Relaxed structures from a DFT study of B on Al's site next to interstitial N in AlN (P63mc)

They can include metastable forms, forms that only their symmetry keeps from distorting, and reference structures, such as a clean host or a free molecule. Many lattices were held, and may come from another functional. Learned potentials proposed many of the starting structures, and made any amorphous part.

A supercell with the defect (79 Al, 1 B and 81 N atoms, charge +2, net moment 1 μB), relaxed in HSE06:
161
Lattice="-12.4285 0 0 6.2142 -5.3817 9.9579 -1.5536 13.4542 0" pbc="T T T"
Al -7.767 4.483 0.003
Al -4.661 4.476 0
Al -1.556 4.476 0
Al -12.437 7.15 0.011
Al -9.321 7.157 0.015
Al -6.205 7.159 0.012
Al -3.108 7.163 0
Al -10.895 9.8 0.037
Al -7.749 9.802 0.036
Al -4.659 9.863 0.001
Al -1.554 9.86 0.002
Al -12.435 12.545 0.011
Al -6.208 12.545 0.01
Al -9.322 12.342 0.103
N -10.868 -0.891 1.897
N -7.768 -0.928 1.94
N -4.668 -0.891 1.897
N -1.553 -0.881 1.875
N -9.292 1.772 1.85
N -6.243 1.771 1.852
N -3.12 1.793 1.876
N 0.012 1.794 1.876
N -10.865 4.472 1.895
N -7.766 4.478 1.893
N -4.67 4.475 1.901
N -1.555 4.48 1.905
N -9.32 7.164 1.915
N -6.208 7.166 1.918
N -3.11 7.165 1.908
N -0.006 7.161 1.919
N -10.878 9.845 1.93
N -7.765 9.846 1.929
N -4.663 9.872 1.911
N -1.551 9.87 1.911
Al -10.87 0.9 2.479
Al -7.768 0.876 2.508
Al -4.665 0.899 2.48
Al -1.553 0.913 2.466
Al -9.313 3.58 2.483
Al -6.222 3.578 2.484
Al -3.11 3.583 2.485
Al 0.003 3.586 2.483
Al -10.874 6.267 2.497
Al -7.765 6.271 2.498
Al -4.657 6.268 2.5
Al -1.56 6.269 2.5
Al -9.321 8.954 2.513
Al -6.208 8.958 2.499
Al -3.108 8.962 2.456
Al -0.005 8.955 2.498
Al -10.893 11.642 2.512
Al -7.75 11.642 2.512
Al -4.655 11.684 2.459
Al -1.558 11.683 2.459
N -9.328 -1.79 4.4
N -6.208 -1.79 4.4
N -3.103 -1.747 4.354
N -0.004 -1.748 4.354
N -7.768 0.9 4.391
N -4.668 0.916 4.376
N -1.553 0.933 4.365
N 1.562 0.918 4.375
N -9.318 3.589 4.382
N -6.214 3.588 4.384
N -3.11 3.598 4.388
N 0 3.605 4.385
N -7.759 6.284 4.401
N -4.641 6.289 4.43
N -1.576 6.292 4.431
N 1.547 6.286 4.4
N -9.321 8.975 4.412
N -6.197 8.979 4.413
N -3.108 8.977 4.376
N -0.017 8.978 4.413
Al -1.553 -0.847 4.946
Al -4.652 9.923 4.87
Al -1.562 9.922 4.87
Al -7.769 -0.896 4.982
Al -4.663 -0.873 4.964
Al 1.556 -0.872 4.962
Al -9.318 1.803 4.987
Al -6.218 1.798 4.985
Al -3.111 1.807 4.971
Al 0.004 1.812 4.967
Al -7.766 4.485 4.981
Al -4.661 4.477 4.983
Al -1.557 4.48 4.982
Al 1.556 4.487 4.979
Al -9.32 7.176 4.981
Al -6.208 7.177 4.986
Al -3.108 7.208 4.958
Al -0.006 7.176 4.985
Al -7.764 9.874 4.981
Al 1.55 9.873 4.98
N -2.935 -3.471 6.795
N -0.171 -3.472 6.795
N -6.173 -3.583 6.879
N 3.066 -3.584 6.879
N -7.769 -0.902 6.879
N -4.661 -0.881 6.867
N 1.555 -0.88 6.865
N -1.553 -0.822 6.852
N -6.219 1.791 6.88
N -3.115 1.806 6.876
N 0.009 1.808 6.87
N 3.111 1.803 6.884
N -7.762 4.494 6.884
N -4.662 4.477 6.888
N -1.559 4.477 6.889
N 1.554 4.497 6.883
N -9.32 7.187 6.88
N -6.185 7.187 6.89
N -0.03 7.186 6.889
B -3.107 9.565 7.047
N -3.108 7.173 7.164
Al -3.091 -1.684 7.449
Al -0.015 -1.684 7.449
Al -6.162 8.98 7.439
Al -0.053 8.979 7.438
Al -6.21 -1.783 7.464
Al 3.101 -1.784 7.464
Al -7.771 0.894 7.473
Al -4.666 0.912 7.472
Al -1.551 0.948 7.468
Al 1.559 0.915 7.468
Al -6.227 3.572 7.478
Al -3.111 3.58 7.488
Al 0.015 3.583 7.473
Al 3.109 3.596 7.476
Al -7.773 6.289 7.468
Al 1.56 6.291 7.468
Al 3.107 8.982 7.454
Al -4.742 6.205 7.554
Al -1.475 6.206 7.554
N -3.107 8.378 7.886
N -1.554 -4.777 9.252
N -4.639 -4.496 9.327
N 1.532 -4.497 9.327
N 4.661 -4.48 9.35
N -3.088 -1.822 9.339
N -0.017 -1.823 9.34
N -6.209 -1.796 9.361
N 3.1 -1.798 9.362
N -4.657 0.884 9.373
N -1.55 0.891 9.371
N 1.551 0.882 9.368
N 4.656 0.884 9.372
N -6.226 3.56 9.379
N -3.107 3.57 9.389
N 0.013 3.566 9.376
N 3.106 3.583 9.38
N -4.69 6.21 9.423
N -1.525 6.212 9.422
N -7.766 6.277 9.367
N 1.552 6.279 9.367
Al -6.213 -3.588 9.935
Al -3.143 -3.599 9.934
Al 0.036 -3.599 9.934
Al 3.105 -3.59 9.934
Al 3.108 7.181 9.939
Al -4.66 -0.907 9.957
